Calculated properties

OFR2 gives BaS3 (Aea2) (+1.2% uniaxial strain along [010]) a strain energy of 0.364 meV per atom and a uniaxial tensile stress (negative in compression) of 0.394 GPa.
SG4 predicts that tetragonal GeO₂ (+2% uniaxial strain along [001], other dimensions held) has a strain energy of 5.580 meV per atom and a uniaxial tensile stress (negative in compression) of 9.872 GPa.
mTASK gives CsHSe (R3m) a CBM effective mass of 0.79 m₀.
GFN1-xTB (tight binding) predicts that Ge3C (R-3m) has a C33 of 194.4 GPa, a C44 of 37.41 GPa, a VRH Poisson's ratio of 0.354, a Vickers hardness (empirical model) of 4.728 GPa, a speed of sound (longitudinal, polycrystalline) of 5.191 km/s and an isotropic aggregate VS of 2.469 km/s.
DFT (r2SCAN) predicts that BaGa2O4 (Ama2) has a D_calc of 5.122 g/cm3, a mean distance to the closest neighbouring atom of 1.957 angstrom, a lattice parameter a of 8.887 angstrom, a b-axis lattice constant of 9.323 angstrom, a c of 5.334 angstrom and an average distance from Ga to its 4 nearest neighbors of 1.839 angstrom.
DFT (PBEsol) gives orthorhombic SrCaMgPSb (Cmc2₁) a CBM effective mass of 0.30 m₀.
DFT (PBEsol) gives tetragonal BaAu₂O₂ (I4₁/amd) a reciprocal of the direction-averaged inverse hole effective mass of 0.358 m₀, a Voigt–Reuss–Hill shear modulus of 9.46 GPa, a Young's modulus (Voigt–Reuss–Hill average) of 27.16 GPa, a C11 of 90.02 GPa and a C12 of 35.32 GPa.
SevenNet-l3i5 (machine-learned potential) gives tetragonal Er₂SbO₂ (I4/mmm) an E_form of -2.74 eV per atom.
hybrid DFT (HSE06) gives Mg2TaN3 (C2/c) a calculated Eg^dir of 3.420 eV.
OFR2 gives orthorhombic TiAg₂ (Cmcm) (remark: not the ground state) a near-Fermi-level density of states (DOS, window half-width ≈ 0.2 eV) of 0.462 states/eV per atom, a spin polarisation near the Fermi level of 18.47 % and a maximum site-projected spin moment of 0.565 Bohr magnetons.
DFT (PBEsol) gives B1 HfN (+1.2% uniaxial strain along [111]) a near-Fermi-level density of states (DOS, window half-width ≈ 0.2 eV) of 0.297 states/eV per atom, an average Fermi velocity of 10.95 10⁵ m/s, a strain energy of 1.671 meV per atom and a uniaxial tensile stress (negative in compression) of 4.040 GPa.
MACE-MPA-0 (machine-learned potential) gives tetragonal Ti₄NiAl (I422) (remark: without LO-TO splitting) a highest-frequency Γ mode without LO–TO splitting of 379 cm-1.